Formula, Space group, System, Method, Remark, Result
BaCdAsF, P4/nmm, -, hybrid DFT (HSE06), -, lattice thermal conductivity along the most conductive direction at 300 K from the Boltzmann transport equation with HSE06 3.25 W/mK
Gd2Co2Al, Immm, -, DFT (r2SCAN), -, E_form -0.2 eV/atom
(10-11)-oriented MgZr5Ru6 surface, P-3m1, -, DFT (r2SCAN), -, vacuum work function 3.5 eV
CdBeSe2, I-42d, -, Boltzmann equation in r²SCAN, -, "coherence fraction κ_C/(κ_P + κ_C) at 300 K from r2SCAN BTE calculations 1.54 %; ratio of maximum to minimum directional lattice thermal conductivity at 300 K from the Boltzmann transport equation with the r2SCAN functional 1.22; lowest directional κ_L at 300 K (r2SCAN, phonon BTE) 6.29 W/mK; mean phonon Γ/ω at 300 K (r2SCAN BTE) 0.92 %; Tr(κ_L)/3 at 300 K from DFT (r2SCAN) and the Boltzmann transport equation 7.20 W/mK"
Y2CSe, R-3m, "temperature: 600, bands: hse06", "Boltzmann transport at a constant relaxation time (r²SCAN's bands fitted to HSE06's, with spin-orbit coupling)", -, undoped Seebeck coefficient at 600 K -149 μV K⁻¹
GaSe, P-6m2, -, r²SCAN+rVV10, -, net magnetic moment μ 0.0 μB/atom
BaTi6O13, P-1, -, r²SCANh, without LO-TO splitting, highest-frequency Γ mode without LO–TO splitting 867 1/cm
hexagonal WC, P-6m2, -, "HSE06, intrinsic part, bands filled at 300 K", -, "HSE06 SHC -46 ħ/e S/cm; σ_SH (HSE06, spin ∥ spin current) 272 ħ/e S/cm"
Fe4AlSi3, R3, -, DFT (r2SCAN), -, net magnetic moment μ 0.7 μB/atom
Ca3SnN3, R-3, -, DFT (r2SCAN), -, mass per unit volume 3.61 g/cm3; decomposition energy (negative if stable) 59 meV/atom; E_coh 4.21 eV/atom
Zr3SnO8, P1, "temperature: 300, grain: 20, mass of: Sn, mass: 91.2", "Boltzmann equation in r²SCAN, with Sn's mass set to 91.2", -, "direction-averaged κ_L (20 nm grains, 300 K, r²SCAN phonon BTE, one element's mass changed) 3.16 W/mK"
Li2Pd3Pt, C2/m, -, "the bands' velocities (r²SCAN, with PBEsol's spin-orbit correction)", -, "plasma frequency (r2SCAN, with any SOC correction) 4.66 eV"